Calculated properties

According to GGA-PBEsol, ordered Cd$_{0.5}$Zn$_{0.5}$Se (P$\bar{4}$m2) (uniaxial [001] strain of -3%) (remark: doubtful) has a tension-positive uniaxial stress of -0.960 GPa.